According to r²SCAN, Gd₃Pd₆Ga₂ (Im3̄m) has a magnetic moment of 2.04 μB per atom.
According to r²SCAN, ordered In₀.₅GaAl₀.₅O₃ (Cm) has a magnetic moment of 0.00 μB per atom.
At the HSE level, ordered Ca₂Ge₀.₅Si₀.₅O₄ (F4̄3m) shows a magnetic moment of 0.00 μB per atom.
At the HSE level, Nd₂GeP (Cmcm) (remark: 4f moments left out) shows a magnetic moment of 0.00 μB per atom.
According to HSE, Mg₃Al₁₄O₂₄ (Cm) has a magnetic moment of 0.00 μB per atom.
At the r2SCAN+U level, LiFeSi₄O₁₀ (P2/c) (remark: the magnetic order is undecided) shows a magnetic moment of 0.31 μB per atom.
According to r²SCAN, ReGaGe (P4/nmm) has a magnetic moment of 0.00 μB per atom.
According to r2SCAN+rVV10, Sc₃HgS (Pnma) (remark: the magnetic order is undecided) has a magnetic moment of 0.10 μB per atom.
According to r²SCAN, Sr₂₄CrHf₃O₃₂ (P4/mmm) (remark: the magnetic order is undecided) has a magnetic moment of 0.03 μB per atom.
According to r²SCAN, petedunnite (CaZnSi2O6) (C2/c) has a magnetic moment of 0.00 μB per atom.
At the r²SCAN level, HgCd3As2Br2 (Pmma) shows a magnetic moment of 0.00 μB per atom.
At the r²SCAN level, MgB₉N (R3̄m) shows a magnetic moment of 0.00 μB per atom.
At the r²SCAN level, Zn₃(AsO₄)₂ (P2₁/c) shows a magnetic moment of 0.00 μB per atom.
According to r²SCAN, Pd3Al2 (Pnma) has a magnetic moment of 0.00 μB per atom.
According to r2SCAN+rVV10, ordered CsSe₀.₅S₀.₅ (P2₁/c) has a magnetic moment of 0.00 μB per atom.
According to HSE, LiSnSe2 (Cm) has a magnetic moment of 0.00 μB per atom.